DFT results

Calculations on Ag3AuIn2Ga2Te8 (space group P-4) with r2SCAN+rVV10 yield a density of 6.27 g/cm³, an energy above competing phases of 15 meV/atom and a cohesive energy of 3.08 eV/atom.

Calculations on GaSiAsSe (space group P-3m1, trigonal) with full matrix elements in PBEsol, on HSE06's bands yield a hole mobility from full matrix elements of 270 cm²/(V s).

Calculations on Y5Ga2Pb13 (space group Pm, monoclinic) (non-spin-polarized) with DFT (r2SCAN) yield a volume of 27.5 Å³/atom.

Calculations on rutile SnO2 (space group P42/mnm) with phonons at Γ and the response to a field (r2SCAN) yield a static permittivity, as AMSET was given it of 11.2 and a polar phonon's effective energy of 70 meV.

Calculations on Pt3Cu2Al2 (space group I4/mmm, tetragonal) with DFT-PBEsol yield a volume of 13.5 Å³/atom.

With r2SCAN+rVV10, we obtain for TlTmS2 (space group R-3m, rhombohedral) a density of 7.28 g/cm³ and an energy above competing phases of -47 meV/atom.

With r2SCAN+rVV10, we obtain for RbSr10SnSb9 (space group Cc, monoclinic) a shear modulus of 22 GPa and a Young's modulus of 55 GPa.

With DFT (r2SCAN), we obtain for Ca2NiCuH6 (space group Fm-3m, cubic) a least plasma energy over polarisations of 4.40 eV, a ratio of the second-greatest to the greatest of the three principal plasma energies of 1, a share of sunlight that a flat surface absorbs of 53 %, a transmittance of daylight through a film 200 nm thick of 0.00 %, a plasmonic quality −ε1/ε2 at 555 nm of 0.00 and a reflectance at 555 nm of 39 %.